A 2D form of Bi2In2As3Br3 (space group Cm) (1-layer) was studied in PBE+D3(BJ), where its mean distance to the closest neighbouring atom equals 2.730 Å, its out-of-plane distance between the outermost atoms equals 7.400 Å, its lattice parameter along the a axis equals 4.115 Å and its b-axis length equals 6.891 Å.
Within GGA-PBE, a (11-20) slab of AuCuSnBi (space group P3m1) (4.4 Å thick film) is found to have a mean distance to the closest neighbouring atom of 2.619 Å, a distance between the top and bottom atomic planes of the slab of 2.663 Å and a minimum nearest-neighbour distance of 2.585 Å.